HSE06 ΔSCF on r²SCAN geometries gives a defect pair of P replacing Si and Ge replacing Si in low quartz (SiO₂) (charge +1, atom: O with 1 P at 1.53 Å and 1 Ge at 1.80 Å, 1.5 Å from the defect) (remark: such values missed their lab check) an O 1s core-level binding energy shift from the defect-free crystal of 2.20 eV.
HSE06 ΔSCF on r²SCAN geometries predicts that a defect pair of a native O interstitial and Si replacing Hf in ordered Hf₀.₅Zr₀.₅O₂ (Pc) (polar orthorhombic phase, Hf and Zr in alternate (001) planes, charge -2, on the O site with 2 Hf at 2.04 to 2.13 Å and 1 Zr at 2.17 Å and the O site with 2 Zr at 2.03 to 2.16 Å and 1 Hf at 2.13 Å, atom: O with 1 Si at 1.66 Å, 1 Hf at 2.18 Å and 1 Zr at 2.24 Å, part of the defect) (remark: such values missed their lab check) has an O 1s core-level shift with respect to the site-averaged pristine bulk value of -0.18 eV.
r²SCAN ΔSCF predicts that an O atom (of a hydroxyl; neighbours Zn at 1.98 Å (which has 4 O), In at 2.15 Å (5 O), In at 2.49 Å (6 O); H at 1.020 Å; 1.02 Å from the defect) at interstitial H (charge +1; as a hydroxyl; nearest metals Zn at 2.3 Å, Ga at 2.5 Å, In at 2.6 Å, Zn at 2.8 Å and In at 2.9 Å) in low-density non-crystalline InGaZnO₄ (mass density 5.53 g/cm³) (remark: a learned potential made the glass; without the cell's charged background, about 0.2 eV higher per unit of positive charge) has an O 1s core-level shift (CLS) from the mean O binding energy in the pristine film of 1.27 eV.
r²SCAN ΔSCF on r²SCAN+rVV10 geometries predicts that an O atom (in ClMoO2; bonded to Mo) of the adsorbed product of the step MoO2Cl2 → MoO2Cl* + Cl* on bare rutile SnO2(110) (coverage 0.78 per nm²) (remark: not checked against measurements; the product may have lower forms; less sure, as electrons probably drifted into a level that the hole pulls down) has an O 1s BE shift (reference: O attached to Mo in MoO₂Cl₂ vapor) of -0.83 eV and a final-state contribution to the O 1s core-level shift relative to O bonded to Mo in gas-phase MoO₂Cl₂ of -1.59 eV.